Crystal, Symmetry, System, Method, Result
hexagonal lanthanum gold aluminum germanide La₃AuAl₃Ge₂, P6̄2m, 197Au Mössbauer spectroscopy, r2SCAN, quadrupole splitting (Au) -0.53 mm/s; field gradient Vzz (Au) -4.99 ×10²¹ V/m²; field gradient's asymmetry (Au) 0.00
Rb6Au2I3Cl, C2/m, 197Au Mössbauer spectrum, r2SCAN+rVV10, quadrupole splitting (Au) -0.25 mm/s; field gradient Vzz (Au) -2.38 ×10²¹ V/m²; field gradient's asymmetry (Au) 0.05
tetragonal Ti-Rh-Au compound TiRh₂Au, P4/mmm, 197Au Mössbauer spectroscopy, r2SCAN, quadrupole splitting (Au) -0.69 mm/s; field gradient Vzz (Au) -6.54 ×10²¹ V/m²; field gradient's asymmetry (Au) 0.00
tetragonal Mn-Rh-Ir compound Mn₃Rh₁₂Ir, P4/mmm, 193Ir Mössbauer spectroscopy, r2SCAN, quadrupole splitting (Ir) -0.09 mm/s
orthorhombic palladium iridium sulfide Pd₂IrS₂, Ibam, 193Ir Mössbauer spectroscopy, r2SCAN, quadrupole splitting (Ir) 1.40 mm/s; field gradient Vzz (Ir) 9.02 ×10²¹ V/m²; field gradient's asymmetry (Ir) 0.15
tetragonal Cu-Ag-Au compound Cu₂AgAu, P4/mmm, 197Au Mössbauer spectroscopy, r2SCAN, quadrupole splitting (Au) 0.16 mm/s; field gradient Vzz (Au) 1.54 ×10²¹ V/m²; field gradient's asymmetry (Au) 0.00
RhIrPd2, R3m, 193Ir Mössbauer spectrum, r2SCAN, quadrupole splitting (Ir) 1.07 mm/s; field gradient Vzz (Ir) 6.93 ×10²¹ V/m²; field gradient's asymmetry (Ir) 0.00
orthorhombic yttrium iridium telluride Y₅Ir₂Te₂, Cmce, 193Ir Mössbauer spectroscopy, r2SCAN+rVV10, quadrupole splitting (Ir) 2.05 mm/s; field gradient Vzz (Ir) 13.1 ×10²¹ V/m²; field gradient's asymmetry (Ir) 0.32